Simulation summary

DFT-PBEsol gives a (001)-oriented film of SiO<sub>2</sub> (about 9 Å thick, with Se for the outermost O) an electron affinity (EA) of 4.01 eV.

PBE+D3 gives a 2D form of B<sub>4</sub>N<sub>3</sub>P [R-3m] (2 layers) a calculated bandgap energy of 2.81 eV.

PBE+D3 predicts that CdSnO3 [C2/m] has an enthalpy of formation of -1.30 eV/atom.

DFT-PBEsol predicts that a (100) slab of GeC<sub>3</sub> [Imm2] (7.1 Å film) has a surface formation energy of 0.51 J/m2.

DFT-PBE gives the (010) surface of Sr2CuO3 [Immm] (3.9 Å film) a near-Fermi-level density of states (DOS, window half-width ≈ 0.2 eV) of 0.650 states/eV per atom.

DFT-PBE predicts that a (100) slab of ZnO [P4<sub>2</sub>/mnm] (11.0 Å film) (remark: doubtful: it includes the strain energy of another functional's geometry) has a surface formation energy of 0.61 J/m2.

DFT-PBE predicts that a (100) slab of TiNiSi-type MnCoSi (5.7 Å film) has an E<sub>vac</sub> − E<sub>F</sub> of 4.00 eV.

DFT (LDA) predicts that beta-Ge<sub>3</sub>N<sub>4</sub> has a calculated bandgap energy of 2.23 eV.

DFT (LDA) gives a sheet of AlN an ionization potential (IP) of 5.52 eV.

DFT (LDA) predicts that the C<sub>N</sub> defect (next to 4 Ge) in Ge<sub>5</sub>SiN<sub>8</sub> [F-43m] (3.12% C) has a calculated largest E<sub>g</sub> near the Fermi energy of 1.319 eV and a calculated energy gap between occupied and unoccupied states of 0.000 eV.

SevenNet-l3i5 (machine-learned potential) gives In2GeSiO7 [Cm] a mean atomic volume of 12.9 Å3/atom.

DFT-PBE gives the (110) surface of fcc Ir [Fm-3m] (6.8 Å film) a near-Fermi-level density of states (DOS, window half-width ≈ 0.2 eV) of 1.565 states/eV per atom.

PBE+D3(BJ) predicts that a 2D form of TiCrI<sub>6</sub> [R3] (3 layers) has a largest local magnetic moment (spin contribution) of 3.074 Bohr magnetons.

DFT-PBEsol predicts that a (010) slab of PtPdTe<sub>4</sub> [C2/m] (4.0 Å film) (remark: doubtful) has a near-Fermi-level density of states (DOS, window half-width ≈ 0.2 eV) of 0.578 states/eV per atom.

MACE-MPA-0 (machine-learned potential) gives Mg substituting for Si (site 2 of 3) in SiSn [Imm2] (1 in 15) a substitution energy of 0.32 eV.

rVV10 gives a sheet of W2MoS6 [Cm] (2 layers) a cleavage energy of 0.47 J/m2.

MACE-MPA-0 (machine-learned potential) predicts that a (110) slab of Na<sub>2</sub>LiGaAs<sub>2</sub> [Cmce] (4.6 Å film) has a surface formation energy of 0.51 J/m2.

DFT-r2SCAN gives AgAl3 [Cmmm] a near-Fermi-level density of states (DOS, window half-width ≈ 0.4 eV) of 0.343 states/eV per atom.

DFT-PBE gives Li<sub>4</sub>TaNb<sub>3</sub>O<sub>12</sub> [R3] (remark: doubtful) an electron effective mass of 1.28 mₑ.

HSE06@PBE gives a (100) slab of ZrO<sub>2</sub> [P4<sub>2</sub>/nmc] (9.0 Å film) an electron affinity (EA) of 1.36 eV. As measured, ZrO2 (phase not stated) has an electron affinity of 2.07 eV.

DFT-PBEsol gives Cd substituting for Ag in Pt3Ag2 [C2/m] (12.5% Cd) a near-Fermi-level density of states (DOS, window half-width ≈ 0.4 eV) of 0.824 states/eV per atom.

PET-OMat-S (machine-learned potential) predicts that Mn<sub>4</sub>Sb<sub>3</sub>As [P-6m2] has an enthalpy of formation of -0.07 eV/atom.

r2SCAN+D3(BJ) gives a sheet of rhombohedral BiI3 [R-3] (3 layers) an electron affinity (EA) of 3.87 eV.

DFT-PBE gives a (10-10) slab of Ga<sub>6</sub>AsP<sub>2</sub>Sb<sub>3</sub> [P31m] (18.7 Å film) a calculated bandgap energy of 0.18 eV.